Computed values

Crystal, Case, Method, E(0/+1) - E_VBM [eV], E_CBM - E(0/+1) [eV], E(-1/0) - E_VBM [eV], E_CBM - E(-1/0) [eV]
β-lithium phosphate, "N(O), at (0.21, 0.69, 0.4) on the 4b Wyckoff position", HSE06 hybrid DFT, 1.47, 6.55, 3.43, 4.58